Calculated properties

Crystal, Case, Method, Remark, Binding energy (positive if bound) relative to interstitial F 5.2 Å into the amorphous Al2O3 (Fermi level at the CBM of β-Ga2O3) [eV]
an O vacancy with added F near the interface of amorphous Al2O3 on β-Ga2O3(-201), 1.4 Å into the amorphous Al2O3 from interface 1, r2SCAN, one site in one model; not checked against measurements, 3.71